Relaxed structures from a DFT study of interstitial O at the perfect screw dislocation in GaAs (F-43m)

They can include metastable forms and reference structures, such as a clean host or a free molecule. Learned potentials proposed many of the starting structures, and made any amorphous part.

The defect in the dipole's cell (As288Ga288O, charge -2), relaxed in r2SCAN:
577
Lattice="21.2493 -19.6576 2.0034 20.655 19.6576 -2.0062 0 0 16.0337" pbc="T T T"
Ga 30.109 10.267 -0.959
As 13.84 9.332 -0.753
Ga 13.827 6.871 -0.691
As 27.779 9.478 -0.743
As 25.464 6.189 -0.561
Ga 16.151 10.172 -0.6
Ga 23.123 10.266 -0.562
As 16.152 12.631 -0.561
Ga 25.44 13.575 -0.577
As 18.502 6.115 -0.513
Ga 20.81 6.961 -0.49
As 20.809 9.418 -0.528
As 23.121 12.722 -0.497
Ga 18.461 13.474 -0.469
Ga 18.51 3.657 -0.373
As 18.441 15.929 -0.321
Ga 20.744 16.782 -0.288
Ga 40.732 0.397 0.032
Ga 29.952 0.574 -0.022
As 20.673 19.232 -0.03
Ga 5.861 0.462 0.129
As 25.703 -3.652 0.385
Ga 14.081 -2.928 0.38
As 5.711 2.908 0.385
Ga 35.97 3.605 0.429
Ga 28.018 -2.806 0.472
As 33.657 2.733 0.597
Ga 8.049 3.637 0.603
As 8.021 6.125 0.732
As 30.403 -6.944 0.838
Ga 11.807 -6.198 0.785
As 11.805 -3.784 0.775
Ga 31.286 6.965 0.911
Ga 10.337 6.918 1.04
As 10.336 9.388 0.972
As 31.29 9.42 0.99
As 9.465 -6.939 1.143
Ga 32.705 -6.124 1.195
As 28.941 6.247 1.221
Ga 12.663 10.171 1.198
As 32.678 -3.631 1.291
As 12.684 2.718 1.298
Ga 28.939 3.819 1.296
Ga 26.608 10.282 1.304
As 15.001 6.062 1.358
As 17.318 9.366 1.42
As 24.29 9.45 1.427
As 26.608 12.734 1.382
Ga 14.977 13.45 1.426
Ga 14.979 3.588 1.494
As 21.982 6.151 1.522
Ga 17.312 6.904 1.465
Ga 24.292 6.996 1.451
Ga 19.63 10.21 1.475
As 19.624 12.667 1.528
Ga 21.935 13.514 1.529
As 4.777 -3.626 1.608
Ga 35.018 -2.918 1.584
Ga 7.098 -2.732 1.567
O 30.666 0.144 1.598
As 26.65 2.916 1.577
As 19.694 2.844 1.668
Ga 21.994 3.695 1.659
As 21.904 15.966 1.688
As 10.549 -0.691 1.862
As 34.851 -0.474 1.906
Ga 12.767 0.253 1.877
Ga 26.618 0.456 1.894
As 17.474 -0.461 1.999
As 24.349 -0.392 1.976
Ga 2.306 0.43 2
Ga 19.764 0.394 1.953
Ga 37.189 0.371 2.007
As 7.022 -0.304 2.141
As 20.013 -16.81 2.294
Ga 22.322 -15.96 2.309
As 22.197 -3.691 2.283
Ga 17.553 -2.908 2.272
Ga 24.496 -2.834 2.32
As 22.291 -13.504 2.444
As 19.922 -6.99 2.44
Ga 22.231 -6.145 2.443
As 15.257 -3.751 2.396
As 37.163 2.813 2.384
Ga 4.557 3.716 2.405
Ga 17.625 -12.745 2.492
Ga 24.606 -12.67 2.516
As 17.619 -10.287 2.543
As 24.599 -10.208 2.545
Ga 19.934 -9.445 2.491
Ga 15.273 -6.198 2.541
As 15.307 -13.586 2.592
As 26.914 -6.904 2.604
As 29.266 -3.614 2.615
Ga 26.913 -9.363 2.676
As 9.18 2.965 2.747
Ga 32.475 3.636 2.742
Ga 12.965 -9.458 2.762
As 12.96 -7.014 2.774
Ga 29.245 -6.089 2.784
As 32.476 6.103 2.839
Ga 10.641 -2.855 2.861
As 11.522 6.096 3.118
Ga 30.11 10.247 3.054
As 33.915 -7.03 3.189
Ga 8.279 -6.092 3.218
Ga 30.004 0.641 3.221
Ga 11.516 3.621 3.195
Ga 9.178 0.578 3.312
As 30.119 3.046 3.273
Ga 13.834 6.905 3.317
Ga 27.776 7.011 3.28
As 13.83 9.371 3.254
As 27.779 9.462 3.278
As 8.308 -3.646 3.43
Ga 31.554 -2.868 3.372
Ga 16.147 10.183 3.405
Ga 23.114 10.25 3.446
As 16.142 12.642 3.443
Ga 25.42 13.548 3.422
As 18.492 6.101 3.494
As 25.461 6.188 3.45
Ga 20.802 6.949 3.516
As 20.801 9.406 3.478
As 23.106 12.704 3.509
Ga 18.453 13.48 3.538
As 36.216 -3.751 3.566
As 16.196 2.787 3.562
Ga 18.501 3.641 3.635
Ga 25.476 3.736 3.572
Ga 38.519 -2.905 3.698
Ga 3.555 -2.835 3.656
As 23.175 2.887 3.681
As 18.425 15.936 3.687
Ga 20.729 16.788 3.722
As 38.447 -0.453 3.941
As 27.855 -0.351 3.909
As 13.923 -0.509 4.016
As 3.388 -0.396 3.998
As 20.949 -0.427 3.98
Ga 16.237 0.342 3.954
Ga 23.225 0.437 3.956
Ga 40.744 0.399 3.993
As 20.623 19.237 3.989
Ga 5.666 0.426 4.076
Ga 33.885 0.372 4.075
As 23.494 -16.776 4.287
Ga 18.825 -16.004 4.326
As 18.736 -3.731 4.287
Ga 21.031 -2.875 4.257
Ga 18.76 -6.182 4.439
As 25.684 -3.644 4.39
Ga 14.081 -2.936 4.403
As 5.715 2.9 4.403
As 18.801 -13.547 4.472
As 25.77 -13.483 4.526
Ga 21.116 -12.703 4.455
As 21.107 -10.246 4.495
Ga 23.421 -9.405 4.53
As 16.453 -7.026 4.527
As 23.411 -6.947 4.471
Ga 27.986 -2.789 4.46
As 31.677 -0.572 4.498
Ga 35.986 3.633 4.454
Ga 14.145 -12.758 4.643
Ga 16.457 -9.477 4.565
Ga 25.723 -6.102 4.56
As 33.68 2.788 4.644
Ga 28.088 -12.669 4.689
As 14.143 -10.308 4.715
As 28.079 -10.21 4.7
Ga 8.008 3.828 4.679
As 30.414 -6.973 4.847
Ga 11.779 -6.199 4.822
As 11.787 -3.756 4.804
As 7.986 6.255 4.756
Ga 30.406 -9.432 4.925
Ga 31.283 6.94 4.916
As 10.339 9.406 4.985
As 31.291 9.396 4.998
Ga 10.336 6.943 5.054
As 9.451 -6.959 5.157
Ga 32.766 -6.301 5.194
Ga 12.667 10.171 5.242
As 32.808 -3.885 5.272
As 12.7 2.721 5.341
As 28.955 6.18 5.252
Ga 26.602 10.293 5.307
Ga 28.941 3.725 5.366
As 15.004 6.061 5.364
As 17.318 9.368 5.423
As 24.289 9.45 5.436
As 26.599 12.742 5.388
Ga 14.983 13.439 5.449
Ga 7.051 -2.826 5.524
Ga 15.006 3.589 5.513
As 21.98 6.155 5.529
Ga 17.316 6.905 5.474
Ga 24.29 6.995 5.462
Ga 19.631 10.211 5.481
As 19.625 12.669 5.532
Ga 21.936 13.516 5.535
As 4.732 -3.66 5.607
Ga 35.075 -2.956 5.593
As 26.633 2.926 5.593
As 19.702 2.845 5.671
Ga 22.002 3.7 5.664
As 21.903 15.971 5.691
Ga 8.975 0.597 5.801
As 35.15 -0.504 5.937
Ga 19.775 0.394 5.936
Ga 26.707 0.484 5.878
As 17.5 -0.472 5.955
As 24.418 -0.383 5.983
Ga 2.26 0.436 6.04
Ga 37.39 0.378 6.02
As 6.783 -0.407 6.064
Ga 12.829 0.296 6.07
As 20.009 -16.811 6.293
Ga 22.316 -15.965 6.305
As 22.209 -3.687 6.298
Ga 17.569 -2.917 6.272
Ga 24.507 -2.825 6.34
As 22.289 -13.508 6.447
As 15.278 -3.774 6.391
As 37.197 2.812 6.388
Ga 4.535 3.729 6.388
Ga 17.633 -12.738 6.503
Ga 24.603 -12.668 6.52
As 24.59 -10.211 6.55
Ga 19.94 -9.443 6.502
As 19.932 -6.988 6.452
Ga 15.285 -6.223 6.54
Ga 22.24 -6.142 6.453
As 15.317 -13.569 6.612
As 17.627 -10.283 6.555
As 26.9 -6.928 6.602
As 29.229 -3.66 6.595
Ga 26.908 -9.385 6.671
As 9.146 2.912 6.698
Ga 12.972 -9.501 6.757
As 12.978 -7.061 6.76
Ga 29.222 -6.119 6.777
Ga 32.432 3.64 6.786
Ga 10.618 -3.018 6.875
As 32.461 6.103 6.859
As 31.683 -0.627 7.003
As 10.683 -0.584 7.088
As 11.505 6.096 7.125
Ga 30.111 10.244 7.059
Ga 8.273 -6.107 7.228
Ga 31.576 -3.057 7.182
Ga 11.478 3.627 7.193
As 33.918 -7.034 7.261
As 30.121 2.866 7.33
Ga 13.835 6.879 7.327
Ga 27.768 7.036 7.262
As 13.843 9.335 7.263
As 27.776 9.478 7.274
As 8.27 -3.654 7.427
Ga 16.154 10.171 7.416
Ga 25.431 13.566 7.436
As 18.506 6.119 7.503
As 25.463 6.188 7.458
Ga 20.814 6.963 7.526
As 20.808 9.42 7.488
Ga 23.122 10.264 7.455
As 16.154 12.628 7.456
As 23.114 12.719 7.518
Ga 18.462 13.471 7.548
As 36.222 -3.764 7.603
As 16.236 2.808 7.578
Ga 18.531 3.663 7.642
Ga 25.477 3.733 7.604
Ga 38.52 -2.912 7.722
Ga 3.552 -2.827 7.665
As 23.174 2.89 7.689
As 18.439 15.925 7.698
Ga 20.738 16.78 7.733
Ga 33.839 0.326 7.878
Ga 16.416 0.368 7.947
Ga 23.227 0.439 7.939
As 14.174 -0.515 8.003
As 38.461 -0.464 8.018
As 3.431 -0.383 8.008
As 20.945 -0.424 7.975
As 27.782 -0.391 7.961
Ga 40.738 0.399 8.043
As 20.65 19.229 7.998
Ga 5.723 0.474 8.119
As 23.473 -16.769 8.297
Ga 18.843 -15.992 8.336
As 18.736 -3.73 8.297
Ga 21.03 -2.872 8.264
Ga 29.986 0.558 8.331
Ga 18.761 -6.184 8.448
As 25.698 -3.657 8.402
Ga 14.127 -2.959 8.398
As 5.681 2.926 8.401
As 18.813 -13.54 8.482
As 25.762 -13.469 8.536
Ga 21.124 -12.7 8.462
As 21.112 -10.245 8.505
Ga 23.424 -9.405 8.541
As 16.454 -7.028 8.539
As 23.413 -6.949 8.482
Ga 28.01 -2.812 8.487
Ga 35.986 3.606 8.453
Ga 16.455 -9.481 8.577
Ga 25.726 -6.111 8.568
As 33.676 2.733 8.622
Ga 7.987 3.759 8.645
Ga 14.137 -12.758 8.663
Ga 28.066 -12.614 8.731
As 14.136 -10.303 8.739
As 28.073 -10.168 8.722
As 7.99 6.211 8.745
Ga 11.82 -6.285 8.811
As 11.857 -3.87 8.761
Ga 30.411 -9.413 8.938
As 30.407 -6.949 8.852
Ga 31.286 6.966 8.929
As 10.335 9.406 8.991
As 31.295 9.422 9.013
Ga 10.327 6.944 9.064
As 9.465 -6.962 9.158
Ga 32.723 -6.175 9.215
As 28.94 6.259 9.238
Ga 12.669 10.164 9.222
As 32.72 -3.699 9.311
As 12.728 2.785 9.321
Ga 28.954 3.835 9.309
Ga 26.616 10.301 9.319
As 15.017 6.088 9.379
As 17.324 9.377 9.439
As 24.298 9.463 9.443
As 26.621 12.758 9.394
Ga 14.984 13.443 9.448
Ga 15.031 3.625 9.518
As 21.99 6.161 9.538
Ga 17.329 6.919 9.484
Ga 24.299 7.008 9.467
Ga 19.636 10.217 9.494
As 19.627 12.672 9.548
Ga 21.938 13.516 9.549
As 4.741 -3.635 9.615
Ga 35.046 -2.936 9.602
Ga 7.049 -2.762 9.555
As 26.663 2.909 9.595
As 10.7 -0.558 9.67
As 19.712 2.851 9.683
Ga 22.008 3.705 9.675
As 21.903 15.968 9.708
As 34.932 -0.489 9.921
Ga 12.949 0.36 9.883
Ga 26.611 0.438 9.917
As 17.534 -0.46 9.999
As 24.342 -0.393 9.998
Ga 2.267 0.437 10.034
Ga 19.807 0.402 9.961
Ga 37.247 0.371 10.025
As 6.907 -0.326 10.068
As 20.01 -16.808 10.309
Ga 22.315 -15.956 10.323
As 22.201 -3.692 10.305
Ga 17.578 -2.91 10.284
Ga 24.498 -2.834 10.342
As 15.285 -3.764 10.413
As 37.178 2.811 10.406
Ga 4.536 3.726 10.423
As 22.288 -13.501 10.461
Ga 17.632 -12.747 10.512
Ga 24.601 -12.662 10.535
Ga 19.939 -9.448 10.511
As 19.929 -6.993 10.462
Ga 22.236 -6.146 10.463
As 15.315 -13.589 10.618
As 17.626 -10.29 10.565
As 24.595 -10.203 10.563
As 26.911 -6.9 10.62
Ga 15.29 -6.212 10.552
As 29.27 -3.628 10.625
Ga 26.907 -9.356 10.693
Ga 10.633 -2.884 10.688
As 9.172 3.064 10.7
Ga 12.972 -9.47 10.785
As 12.979 -7.027 10.804
Ga 29.243 -6.099 10.798
Ga 32.478 3.648 10.76
Ga 30.025 0.617 10.907
As 32.479 6.112 10.858
Ga 9.013 0.653 10.957
As 11.521 6.121 11.13
Ga 30.115 10.281 11.068
As 33.926 -7.045 11.217
Ga 8.298 -6.072 11.226
Ga 11.533 3.654 11.223
As 30.131 3.019 11.27
Ga 13.84 6.918 11.341
Ga 27.776 7.034 11.29
As 13.834 9.381 11.28
As 27.786 9.487 11.294
As 8.318 -3.606 11.404
Ga 31.58 -2.944 11.354
Ga 16.153 10.189 11.426
Ga 25.434 13.56 11.443
As 18.506 6.116 11.512
As 25.465 6.197 11.464
Ga 20.814 6.961 11.533
As 20.81 9.417 11.497
Ga 23.123 10.261 11.465
As 16.147 12.646 11.468
As 23.118 12.714 11.526
As 36.226 -3.76 11.591
As 16.229 2.814 11.58
Ga 25.48 3.741 11.576
Ga 18.458 13.484 11.56
Ga 38.527 -2.909 11.722
Ga 3.554 -2.833 11.682
As 23.178 2.893 11.699
Ga 18.529 3.659 11.651
As 18.431 15.939 11.713
Ga 20.737 16.79 11.749
As 27.917 -0.328 11.902
Ga 16.317 0.371 11.935
As 14.037 -0.491 11.96
As 38.461 -0.458 11.977
As 3.385 -0.394 12.011
As 20.948 -0.422 12.007
Ga 23.22 0.443 11.975
Ga 40.752 0.398 12.033
As 20.646 19.239 12.023
Ga 5.661 0.43 12.094
Ga 33.943 0.372 12.054
As 31.713 -0.586 12.23
As 23.477 -16.771 12.308
Ga 18.835 -16.001 12.348
As 18.739 -3.726 12.31
Ga 21.034 -2.871 12.277
As 25.696 -3.635 12.407
Ga 14.086 -2.927 12.39
As 5.718 2.905 12.403
As 18.807 -13.545 12.494
As 25.762 -13.474 12.546
Ga 21.121 -12.701 12.477
As 21.111 -10.243 12.518
As 16.457 -7.021 12.55
As 23.415 -6.942 12.493
Ga 18.763 -6.179 12.457
Ga 27.998 -2.765 12.464
Ga 35.994 3.637 12.473
Ga 16.461 -9.472 12.585
Ga 23.426 -9.401 12.553
Ga 25.729 -6.096 12.582
Ga 14.149 -12.751 12.665
Ga 28.071 -12.637 12.723
As 14.147 -10.301 12.743
As 28.072 -10.187 12.724
As 11.761 -3.641 12.747
As 33.69 2.785 12.652
Ga 8.014 3.826 12.697
Ga 11.776 -6.111 12.801
As 7.988 6.255 12.766
Ga 30.404 -9.425 12.948
As 30.411 -6.968 12.867
Ga 31.283 6.963 12.926
As 10.339 9.409 13.004
As 31.289 9.422 13.012
Ga 10.338 6.945 13.08
As 9.463 -6.916 13.174
Ga 32.764 -6.307 13.212
As 32.807 -3.894 13.29
As 12.731 2.748 13.316
Ga 28.941 3.739 13.346
As 28.956 6.194 13.251
Ga 12.663 10.182 13.266
Ga 26.611 10.313 13.328
Ga 9.104 0.469 13.447
As 15.018 6.08 13.38
As 17.326 9.379 13.443
As 26.619 12.765 13.408
Ga 15.017 3.613 13.523
As 21.984 6.16 13.548
Ga 17.325 6.919 13.491
Ga 24.295 7.003 13.477
As 24.298 9.46 13.453
Ga 19.638 10.22 13.5
Ga 14.978 13.447 13.47
As 4.756 -3.65 13.62
Ga 35.074 -2.957 13.607
Ga 7.075 -2.795 13.553
As 26.635 2.932 13.597
As 19.634 12.677 13.552
Ga 21.947 13.524 13.555
As 19.702 2.85 13.694
Ga 22.002 3.704 13.681
As 21.926 15.978 13.711
Ga 12.803 0.283 13.901
Ga 26.71 0.489 13.864
As 17.481 -0.457 13.986
As 35.136 -0.508 13.96
As 6.878 -0.376 14.018
As 24.418 -0.378 13.991
Ga 19.76 0.398 13.96
Ga 37.378 0.373 14.043
Ga 2.296 0.431 14.08
As 20.011 -16.811 14.318
Ga 22.316 -15.965 14.334
As 22.21 -3.681 14.318
Ga 17.549 -2.905 14.282
As 15.255 -3.751 14.406
Ga 24.511 -2.821 14.355
As 37.196 2.809 14.408
Ga 4.553 3.713 14.408
As 22.291 -13.508 14.472
Ga 17.636 -12.732 14.522
Ga 24.606 -12.67 14.548
Ga 19.941 -9.437 14.521
As 19.931 -6.982 14.473
Ga 22.241 -6.137 14.473
As 15.321 -13.565 14.632
As 17.628 -10.277 14.576
As 24.593 -10.212 14.573
As 26.9 -6.926 14.627
Ga 15.275 -6.198 14.551
As 29.221 -3.654 14.604
As 9.166 2.799 14.625
Ga 26.909 -9.385 14.704
As 31.652 -0.601 14.736
Ga 12.961 -9.45 14.763
As 12.956 -6.999 14.76
Ga 29.22 -6.113 14.799
Ga 32.45 3.664 14.786
Ga 10.653 -2.809 14.88
As 10.751 -0.396 14.903
As 32.463 6.124 14.867
As 11.506 6.063 15.134
Ga 31.556 -3.005 15.159
Ga 11.466 3.575 15.183
As 33.91 -7.019 15.287
Ga 8.289 -6.044 15.252
As 30.12 2.937 15.316
Ga 27.771 7.033 15.275
As 8.318 -3.588 15.451
As 36.21 -3.757 15.627
As 16.215 2.799 15.593
Ga 25.472 3.734 15.609
Ga 38.511 -2.908 15.743
Ga 3.584 -2.825 15.691
As 23.169 2.89 15.706
Ga 33.749 0.325 15.865
As 14.077 -0.497 15.989
As 38.445 -0.461 16.046
As 3.527 -0.379 16.024
As 20.928 -0.42 16.001
As 27.751 -0.391 15.958
Ga 16.331 0.348 15.974
Ga 23.221 0.439 15.955
As 23.486 -16.773 16.319
As 18.719 -3.719 16.313
Ga 21.017 -2.869 16.28
Ga 18.841 -15.992 16.358
As 18.812 -13.54 16.501
Ga 21.124 -12.699 16.483
As 21.111 -10.244 16.524
As 23.414 -6.948 16.501
Ga 18.749 -6.173 16.464
As 25.774 -13.483 16.558
Ga 16.449 -9.463 16.592
Ga 23.425 -9.405 16.562
As 16.439 -7.01 16.555
Ga 25.726 -6.107 16.59
Ga 14.136 -12.734 16.673
As 14.127 -10.275 16.743
As 28.081 -10.191 16.749
Ga 28.087 -12.648 16.765
Ga 30.412 -9.413 16.96
